According to r2SCAN+rVV10, monoclinic MnTeS4 [P2/m, No. 10] has a NN Mn–S separation of 2.36 Å and a NN Te–S separation of 2.63 Å. According to DFT (r2SCAN), cubic V3Mn [Pm-3n, No. 223] has a shortest V–V distance of 2.35 Å and a NN V–Mn separation of 2.63 Å. At the DFT (r2SCAN) level, orthorhombic NbGaSi [Cmcm, No. 63] shows a shortest Si–Si distance of 2.44 Å, a shortest Ga–Ga distance of 2.56 Å and a NN Nb–Si separation of 2.62 Å. At the DFT (r2SCAN) level, Zr4Zn2O [C2/m] shows a NN Zr–O separation of 2.26 Å and a shortest Zn–Zn distance of 2.46 Å. According to DFT (r2SCAN), orthorhombic Hf2B3 [Cmcm, No. 63] has a shortest B–B distance of 1.82 Å and a NN Hf–B separation of 2.50 Å. At the r2SCAN+rVV10 level, monoclinic RbAuHfTe3 [P2_1/m, No. 11] shows a NN Au–Te separation of 2.72 Å, a NN Hf–Te separation of 2.81 Å and a NN Rb–Te separation of 3.59 Å. At the r2SCAN+rVV10 level, orthorhombic LaMgTe2 [Amm2, No. 38] shows a NN Mg–Te separation of 2.76 Å and a NN La–Te separation of 3.20 Å. At the DFT (r2SCAN) level, monoclinic Y4Co2In5 [P2/m, No. 10] shows a shortest Co–Co distance of 2.37 Å, a NN Y–Co separation of 2.86 Å, a NN Co–In separation of 2.93 Å and a shortest In–In distance of 3.00 Å. At the DFT (r2SCAN) level, monoclinic Zn7Al3 [C2/m, No. 12] shows a NN Zn–Al separation of 2.72 Å and a shortest Zn–Zn distance of 2.74 Å. At the r2SCAN+rVV10 level, monoclinic SrSnBi [Cm, No. 8] shows a shortest Sn–Sn distance of 2.91 Å, a shortest Bi–Bi distance of 3.23 Å and a NN Sr–Sn separation of 3.37 Å. At the DFT (r2SCAN) level, tetragonal Ti2Ni2Rh [P4/mbm, No. 127] shows a shortest Ni–Ni distance of 2.38 Å, a NN Ti–Ni separation of 2.39 Å and a NN Ni–Rh separation of 2.66 Å. At the DFT (r2SCAN) level, tetragonal Sr2Pt4AgGa3 [P-4m2, No. 115] shows a NN Pt–Ga separation of 2.48 Å, a NN Pt–Ag separation of 2.69 Å and a NN Sr–Pt separation of 3.19 Å.